{"formula": "normal-density amorphous SiO2 generated by bond switching", "case": "reaction Si-O + HCl → Si-Cl + H-O of one molecule with one Si-O bond, one bond selected for low E_TS, r = 1.62 Å, CN(attacked Si) = 4 O, CN(leaving O) = 2 Si, θ(Si–O–Si) = 122°", "xc": "r²SCAN+rVV10", "remark": "this method missed its lab check on reaction energies; the glass is a bond-switching model; the attacked bond doesn't fully break", "ΔE_r with respect to the isolated gas molecule and the empty glass host (exothermic if < 0) [eV]": 0.16}
{"formula": "the reaction O3* → O2* + O* on Rh(111) precovered with 9.9 CO per nm²", "case": "1.01 nm² cell", "xc": "r²SCAN+rVV10//rev-vdW-DF2", "remark": "not checked against measurements; it may split as it lands; the slab's lower magnetic state isn't used", "reaction energy at infinite separation of the adsorbed species [eV]": -2.12}
{"formula": "reaction HI* → H* + I* on Ru(0001) precovered with 1.3 cod per nm²", "case": "1.59 nm² cell, cod: 1,5-cyclooctadiene", "xc": "rev-vdW-DF2", "remark": "not checked against measurements", "reaction energy at infinite separation of the adsorbed species [eV]": -2.38}
{"formula": "Ge(111) terminated with one H per outermost Ge atom", "case": "etch step (*Ge)3GeI + I2(g) → (*Ge)2GeI2 + *GeI (I2 breaking the Ge-Ge back bond), 1.25 nm² slab cell", "xc": "RPBE//r²SCAN+rVV10", "remark": "not checked against measurements; a ligand bridges two atoms, which the equation doesn't show; other bonds change too", "reaction energy ΔE_r from the isolated reactants to the product [eV]": 1.85}